O on F's site in SrSbS2F in P-1 (site 2i at 0.5 0.25 1.0) was studied in r2SCAN+rVV10 with HSE06 band edges, where its unpaired-spin count for q = +2 equals 1, its unpaired-spin count for q = +1 equals 0.00 and its unpaired-spin count for q = -1 equals 0.00.
Se on the Zn site in Zn3In2Se6 in No. 146 was studied in r2SCAN+rVV10 with HSE06 band edges (remark: further charges may be stable), where its (2+/+) charge transition level above the VBM equals 0.10 eV, its (2+/+) charge transition level below the CBM equals 1.78 eV, its (+/0) charge transition level above the VBM equals 0.45 eV, its (+/0) charge transition level below the CBM equals 1.44 eV, its (0/2−) charge transition level above the VBM equals 1.55 eV and its (0/2−) charge transition level below the CBM equals 0.34 eV.